CoMnCaAs2 (No. 8) by DFT (r2SCAN) -> plasma frequency 1.99 eV, rms Fermi velocity 3.08 ×10⁵ m/s, resistivity times mean free path 40.6 ×10⁻¹⁶ Ω m², lowest plasma frequency 1.22 eV, highest plasma frequency 2.66 eV, resistivity times mean free path along best axis 26.3 ×10⁻¹⁶ Ω m²
SnVZr (No. 139) by DFT (r2SCAN) -> states at the Fermi level per eV per atom of its element (Zr 4d) 0.54, states at the Fermi level per eV per atom of its element (V 3d) 0.41, states at the Fermi level per eV per atom of its element (Sn 5s) 0.003, states at the Fermi level per eV per atom of its element (Sn 5p) 0.079
Zr2CeNa3S6 (No. 12) by DFT (r2SCAN) -> nearest neighbours (Zr–S) 2.62 Å, nearest neighbours (Na–S) 2.77 Å, nearest neighbours (Ce–S) 2.80 Å
Au2Cu4La3 (No. 12) by DFT (r2SCAN) -> interband ε2 (3 eV) 8.9, interband ε2 (5 eV) 5.0
Bi2ZnTi8 (No. 12) by DFT (r2SCAN) -> largest spin moment within a sphere 0.94 μB
ZnRhLa6 (No. 139) by DFT (r2SCAN) -> mean Bader charge (La) 0.49 e, mean Bader charge (Rh) -1.84 e, mean Bader charge (Zn) -1.12 e
zircon-type VPrO4 by DFT (r2SCAN) -> quadrupole coupling size (O) 1.22 MHz, highest NQR line (O) 0.349 MHz
RhPdP (F-43m) by DFT (r2SCAN) -> plasma frequency 5.41 eV, rms Fermi velocity 5.48 ×10⁵ m/s, resistivity times mean free path 11.4 ×10⁻¹⁶ Ω m²
In4PdRhBa2 (No. 38) by DFT (r2SCAN) -> interband ε2 (0.5 eV) 52, interband ε2 (0.75 eV) 39, interband ε2 (1 eV) 32, interband ε2 (1.25 eV) 24, interband ε2 (1.5 eV) 16, interband ε2 (2 eV) 14
BiSr5As2 (No. 140) by r2SCAN+rVV10 -> mean Bader basin volume (Sr) 22.8 Å³, mean Bader basin volume (Bi) 64.0 Å³, mean Bader basin volume (As) 42.1 Å³
AuPt8Sr3 (No. 160) by DFT (r2SCAN) -> energy of formation -0.7 eV per atom
ZrFe4Zn (F-43m) by DFT (r2SCAN) -> interband ε2 (3 eV) 16, interband ε2 (5 eV) 9.5
Rh3CoTi4 (No. 123) by DFT (r2SCAN) -> mean Bader basin volume (Ti) 9.7 Å³, mean Bader basin volume (Co) 16.4 Å³, mean Bader basin volume (Rh) 20.0 Å³
SrPdP (I41md) by DFT (r2SCAN) -> mean interband ε2 from 800 to 2500 nm 9.7
RaLiPo2 (No. 129) by r2SCAN+rVV10 -> nearest neighbours (Li–Po) 2.93 Å, nearest neighbours (Po–Po) 3.47 Å, nearest neighbours (Ra–Po) 3.65 Å
Au3Pd2Ca2 (No. 12) by DFT (r2SCAN) -> shear modulus 27.5 GPa, Young's modulus 75.0 GPa, Poisson ratio 0.36, density 10.4 g/cm³, hydrostatic bulk modulus 89.2 GPa, universal anisotropy index 0.75
K2Cd3Ge2S8 (C2) by r2SCAN+rVV10 -> volume 25 Å³ per atom
InZnPS (No. 160) by DFT (r2SCAN) -> bulk modulus 69 GPa
monoclinic double perovskite NiSr2TeO6 by r2SCAN+U -> elastic constant (C44) 19.8 GPa, elastic constant (C55) 71.3 GPa, elastic constant (C66) 28.3 GPa, elastic constant (C15) -9.8 GPa, elastic constant (C25) 2.9 GPa, elastic constant (C35) -2.8 GPa
CuPtRhTi (No. 47) by DFT (r2SCAN) -> energy of formation -0.7 eV per atom
C7H18N2 (Cmc21) by r2SCAN+rVV10 shifted to the HSE06 gap -> refractive index at 589 nm (along a) 1.60, refractive index at 589 nm (along b) 1.60, refractive index at 589 nm (along c) 1.62
Au5Cu (No. 189) by DFT (r2SCAN) -> states at the Fermi level 0.29 per eV per atom
CuPt2YSi2 (No. 164) by DFT (r2SCAN) -> electrons per atom (filled shells, Si 3p) 3.0, band centre from the Fermi level (filled shells, Si 3p) -4.35 eV
Zr4GaGe (P4/mcc) by DFT (r2SCAN) -> permittivity at 633 nm (ε1) 3.6, permittivity at 633 nm (ε2) 17